formula & case & theory & remark & oxygen 1s core-level binding energy minus its mean value in the film without defects [eV] \\
\hline
amorphous InGaZnO4 with a low mass density of 5.53 g cm⁻³ & O atom (neighbours Ga at 1.81 Å (which has 5 O), Zn at 2.00 Å (5 O), In at 2.06 Å (6 O), Zn at 2.45 Å (5 O); 2.5 Å from the defect) at interstitial H (charge -1; as H on metal; nearest metals Zn at 1.7 Å, Ga at 1.8 Å, Zn at 2.2 Å, Ga at 2.9 Å and Ga at 3.1 Å) & r²SCAN ΔSCF & not checked against measurements; a learned potential made the glass; usually not the lowest form at this charge; without the cell's charged background, about 0.2 eV higher per unit of positive charge & -0.52 \\